1. Mo1 Si2 (I4/mmm), cleavage fracture on a (001) plane decorated with Hf_Mo substitutional defects, C11b structure, 2.44 Hf per nm² or 1 per 4 primitive cells of the plane, charge-neutral cell, cleaved between atomic planes 1.33 Å apart, Si-terminated on both sides: RPBE on rescaled r2SCAN geometries (remark: not checked against measurements) E_seg per Hf atom (bulk → relaxed cleavage surface, negative values weaken cohesion) -1.37 eV, relative change in relaxed work of separation with respect to the pure crystal -12.1 %, energy per unit cross-sectional area to cleave into two relaxed surfaces 3.82 J m-2